Computed values

Crystal  Space group  System  Method  Result
Y3Ga3Cr2O12  Ia-3d  temperature: 600  Boltzmann equation in r2SCAN  mean relative phonon linewidth at 600 K (BTE, r2SCAN) 2.89 %
V2SiO5  Fddd  temperature: 600  Boltzmann equation in r2SCAN  mean relative phonon linewidth at 600 K (BTE, r2SCAN) 3.59 %; r2SCAN BTE coherent share of κ_lat at 600 K 20.31 %
SiO2  R32  temperature: 600  Boltzmann equation in r2SCAN  mean relative phonon linewidth at 600 K (BTE, r2SCAN) 9.00 %
BeAl2TiO6  Pnma  temperature: 600  Boltzmann equation in r2SCAN  mean relative phonon linewidth at 600 K (BTE, r2SCAN) 2.00 %; r2SCAN BTE coherent share of κ_lat at 600 K 19.00 %
rock salt BaO  Fm-3m  temperature: 600  Boltzmann equation in r2SCAN  mean relative phonon linewidth at 600 K (BTE, r2SCAN) 24.60 %
wurtzite CdSe  P63mc  temperature: 600  Boltzmann equation in r2SCAN+rVV10  mean relative phonon linewidth at 600 K (BTE, r2SCAN) 7.01 %
La3Mg2TaO9  P21/c  temperature: 600  Boltzmann equation in r2SCAN  mean relative phonon linewidth at 600 K (BTE, r2SCAN) 5.98 %; r2SCAN BTE coherent share of κ_lat at 600 K 47.05 %